Simulation summary

crystal; symmetry; case; functional; result
tetragonal BeCdGeS4; I-4, no. 82; -; LDA; V/N 19.8 Å3/atom
rhombohedral alite (Ca3SiO5); -; -1.2% isotropic strain within the (10-10) plane; PBEsol; "ΔE vs. the undeformed cell 2.312 meV/atom; average in-plane stress (tensile positive) -2.333 GPa"
cubic RhPdCuAl; F-43m, no. 216; P = 3 GPa; HSE06; "density of states N(E) averaged over approximately EF ± 0.2 eV 0.161 states/eV per atom; average vF 10.09 10⁵ m/s"
CsK3Cl4; Cmmm; +4.5% biaxial strain in the (010) plane; HLE17; computed band-gap energy 6.33 eV